First-principles data

two-atom system of uncharged Cu and Pd in free space, spin-polarized (unrestricted), lowest state found; scalar-relativistic r²SCAN; expectation value of the total spin-squared operator S² at r = 1.3 Å: 0.76; expectation value of the total spin-squared operator S² at r = 1.4 Å: 0.76; expectation value of the total spin-squared operator S² at r = 1.5 Å: 0.76; expectation value of the total spin-squared operator S² at r = 1.6 Å: 0.76; expectation value of the total spin-squared operator S² at r = 1.8 Å: 0.76; expectation value of the total spin-squared operator S² at r = 2 Å: 0.76
two-atom system of uncharged Ca and Bi in free space, spin-polarized (unrestricted), lowest state found; scalar-relativistic r²SCAN; expectation value of the total spin-squared operator S² at r = 0.7 Å: 3.77; expectation value of the total spin-squared operator S² at r = 0.8 Å: 3.76; expectation value of the total spin-squared operator S² at r = 0.9 Å: 3.76; expectation value of the total spin-squared operator S² at r = 1 Å: 0.75; expectation value of the total spin-squared operator S² at r = 1.1 Å: 0.75; expectation value of the total spin-squared operator S² at r = 1.2 Å: 0.75
an isolated pair of neutral He and Ta atoms, lowest electronic state found, spin-unrestricted; scalar-relativistic r²SCAN; expectation value of the total spin-squared operator S² at r = 2.4 Å: 3.80; expectation value of the total spin-squared operator S² at r = 2.6 Å: 3.80; expectation value of the total spin-squared operator S² at r = 2.8 Å: 3.80; expectation value of the total spin-squared operator S² at r = 3 Å: 3.79; expectation value of the total spin-squared operator S² at r = 3.25 Å: 3.78
an isolated pair of neutral Be and F atoms, lowest electronic state found, spin-unrestricted; scalar-relativistic r²SCAN; expectation value of the total spin-squared operator S² at r = 0.6 Å: 0.75; expectation value of the total spin-squared operator S² at r = 0.7 Å: 0.75; expectation value of the total spin-squared operator S² at r = 0.8 Å: 0.75; expectation value of the total spin-squared operator S² at r = 0.9 Å: 0.75; expectation value of the total spin-squared operator S² at r = 1 Å: 0.75; expectation value of the total spin-squared operator S² at r = 1.1 Å: 0.75
two-atom system of uncharged C and Si in free space, spin-polarized (unrestricted), lowest state found; scalar-relativistic r²SCAN; expectation value of the total spin-squared operator S² at r = 1.3 Å: 0.36; expectation value of the total spin-squared operator S² at r = 1.4 Å: 2.02; expectation value of the total spin-squared operator S² at r = 1.5 Å: 2.02
isolated neutral Cu–Cu atom pair, spin-polarized (unrestricted), lowest state found; scalar-relativistic r²SCAN; expectation value of the total spin-squared operator S² at r = 0.25 Å: 2.01; expectation value of the total spin-squared operator S² at r = 0.3 Å: 2.00; expectation value of the total spin-squared operator S² at r = 0.35 Å: 0.00; expectation value of the total spin-squared operator S² at r = 0.4 Å: 0.00; expectation value of the total spin-squared operator S² at r = 0.45 Å: 0.00; expectation value of the total spin-squared operator S² at r = 0.5 Å: 0.00
two-atom system of uncharged Co and Hg in free space, spin-polarized (unrestricted), lowest state found; scalar-relativistic r²SCAN; expectation value of the total spin-squared operator S² at r = 2.4 Å: 3.78
two-atom system of uncharged Cl and Sr in free space, spin-polarized (unrestricted), lowest state found; scalar-relativistic r²SCAN; expectation value of the total spin-squared operator S² at r = 1.8 Å: 0.75; expectation value of the total spin-squared operator S² at r = 2 Å: 0.75; expectation value of the total spin-squared operator S² at r = 2.2 Å: 0.75
an isolated pair of neutral Cl and Cu atoms, lowest electronic state found, spin-unrestricted; scalar-relativistic r²SCAN; expectation value of the total spin-squared operator S² at r = 1.1 Å: 0.00; expectation value of the total spin-squared operator S² at r = 1.2 Å: 0.00; expectation value of the total spin-squared operator S² at r = 1.3 Å: 0.00; expectation value of the total spin-squared operator S² at r = 1.4 Å: 0.00; expectation value of the total spin-squared operator S² at r = 1.5 Å: 0.00; expectation value of the total spin-squared operator S² at r = 1.6 Å: 0.00
two-atom system of uncharged Ge and Zr in free space, spin-polarized (unrestricted), lowest state found; scalar-relativistic r²SCAN; expectation value of the total spin-squared operator S² at r = 2.2 Å: 0.76
two-atom system of uncharged Co and Au in free space, spin-polarized (unrestricted), lowest state found; scalar-relativistic r²SCAN; expectation value of the total spin-squared operator S² at r = 0.8 Å: 0.00; expectation value of the total spin-squared operator S² at r = 0.9 Å: 0.00; expectation value of the total spin-squared operator S² at r = 1 Å: 2.07; expectation value of the total spin-squared operator S² at r = 1.1 Å: 2.46; expectation value of the total spin-squared operator S² at r = 1.2 Å: 6.01; expectation value of the total spin-squared operator S² at r = 1.3 Å: 2.05
an isolated pair of neutral Ti and Zr atoms, lowest electronic state found, spin-unrestricted; scalar-relativistic r²SCAN; expectation value of the total spin-squared operator S² at r = 2 Å: 2.01